Calculated properties

DFT-r2SCAN run on vanadium tungsten boride VWB₄ (space group Pmma) finished: DOS within ~0.4 eV of EF = 0.427 states/eV per atom, isotropic shear modulus μ (Hill approximation) = 190.4 GPa, E_Hill = 475.9 GPa, Voigt-Reuss-Hill Poisson ratio ν_VRH = 0.250, polycrystalline longitudinal elastic wave velocity vl = 7.840 km/s, polycrystalline transverse sound velocity = 4.527 km/s
LAK run on NbWCN (space group Pm), -1.5% biaxial strain in the (001) plane, other dimensions held finished: DOS within ~0.2 eV of EF = 0.268 states/eV per atom